## Cd2SnSiP4 [I-4]
r2SCAN with HSE06 band edges results
p-type doping limit above the VBM: 0.30 eV
n-type Fermi-level limit below the conduction band edge: 0.23 eV

## CaF<sub>2</sub> [Fm-3m]
r2SCAN with HSE06 band edges results
remark: only lower bounds
p-type doping limit above the VBM: 0.40 eV
n-type Fermi-level limit below the conduction band edge: 0.19 eV

## BaBiSbO<sub>6</sub> [P-31c]
r2SCAN with HSE06 band edges results
p-type doping limit above the VBM: 1.23 eV

## ZnBe<sub>2</sub>S<sub>3</sub> [Fdd2]
r2SCAN with HSE06 band edges results
p-type doping limit above the VBM: -0.28 eV
n-type Fermi-level limit below the conduction band edge: 0.67 eV

## perovskite LaRhO<sub>3</sub>
r2SCAN with HSE06 band edges results
remark: only lower bounds
p-type doping limit above the VBM: -1.60 eV

## Zn<sub>2</sub>SnSiP<sub>4</sub> [I-4]
r2SCAN with HSE06 band edges results
p-type doping limit above the VBM: 0.05 eV
n-type Fermi-level limit below the conduction band edge: 0.31 eV

## CaMgB<sub>14</sub> [Imma]
r2SCAN with HSE06 band edges results
p-type doping limit above the VBM: -0.19 eV
n-type Fermi-level limit below the conduction band edge: 0.36 eV

## CuNiSbS3 [P212121]
r2SCAN with HSE06 band edges results
p-type doping limit above the VBM: 0.28 eV
n-type Fermi-level limit below the conduction band edge: 0.07 eV

## Zn<sub>2</sub>Si<sub>2</sub>SbAs<sub>3</sub> [C2]
r2SCAN with HSE06 band edges results
p-type doping limit above the VBM: -0.36 eV
n-type Fermi-level limit below the conduction band edge: 0.44 eV

## 2H-NiBaO3
r2SCAN with HSE06 band edges results
remark: only lower bounds
p-type doping limit above the VBM: 0.95 eV
n-type Fermi-level limit below the conduction band edge: 0.02 eV

## MgAl2S4 [Pnma]
r2SCAN with HSE06 band edges results
p-type doping limit above the VBM: 0.89 eV
n-type Fermi-level limit below the conduction band edge: 0.82 eV

## NaLi<sub>3</sub>SiO<sub>4</sub> [I4<sub>1</sub>/a]
r2SCAN with HSE06 band edges results
remark: only lower bounds
p-type doping limit above the VBM: 1.38 eV
n-type Fermi-level limit below the conduction band edge: 1.00 eV

## C16H17N3O4 [P-1]
r2SCAN+rVV10 with HSE06 band edges results
remark: Its two limits cross in one growth, so at every Fermi level some native defect's formation energy is below zero, and by these energies the crystal would disorder or decompose in that growth
p-type doping limit above the VBM: 2.00 eV
n-type Fermi-level limit below the conduction band edge: 3.09 eV

## Zn<sub>2</sub>TaN<sub>3</sub> [Cmc2<sub>1</sub>]
r2SCAN with HSE06 band edges results
p-type doping limit above the VBM: 1.23 eV
n-type Fermi-level limit below the conduction band edge: 0.26 eV

## AsS [Pbcn]
r2SCAN+rVV10 with HSE06 band edges results
p-type doping limit above the VBM: -0.42 eV
n-type Fermi-level limit below the conduction band edge: 0.18 eV

## sinoite (Si<sub>2</sub>ON<sub>2</sub>)
r2SCAN with HSE06 band edges results
p-type doping limit above the VBM: 1.36 eV
n-type Fermi-level limit below the conduction band edge: 1.34 eV

## inverse spinel Zn<sub>2</sub>SnO<sub>4</sub> [P4<sub>1</sub>22]
r2SCAN with HSE06 band edges results
p-type doping limit above the VBM: 1.63 eV
n-type Fermi-level limit below the conduction band edge: -0.68 eV

## LaAg3P2S8 [C2/c]
r2SCAN with HSE06 band edges results
p-type doping limit above the VBM: 0.27 eV
n-type Fermi-level limit below the conduction band edge: 1.52 eV

## Bi<sub>4</sub>O<sub>7</sub> [P-1]
r2SCAN with HSE06 band edges results
p-type doping limit above the VBM: 0.66 eV

## Zn5TeSe4 [I-4m2]
r2SCAN with HSE06 band edges results
p-type doping limit above the VBM: -0.46 eV
n-type Fermi-level limit below the conduction band edge: -0.06 eV

## RuPSe [P2<sub>1</sub>/c]
r2SCAN with HSE06 band edges results
p-type doping limit above the VBM: 0.39 eV
n-type Fermi-level limit below the conduction band edge: 0.13 eV

## wurtzite InAs [P6<sub>3</sub>mc]
r2SCAN+rVV10 with HSE06 band edges results
p-type doping limit above the VBM: -0.75 eV
n-type Fermi-level limit below the conduction band edge: -1.17 eV

## MgCd2Te3 [Cc]
r2SCAN+rVV10 with HSE06 band edges results
p-type doping limit above the VBM: 0.05 eV
n-type Fermi-level limit below the conduction band edge: -0.02 eV

## MgHg<sub>2</sub>Se<sub>3</sub> [Imm2]
r2SCAN+rVV10 with HSE06 band edges results
p-type doping limit above the VBM: 0.07 eV
n-type Fermi-level limit below the conduction band edge: -0.50 eV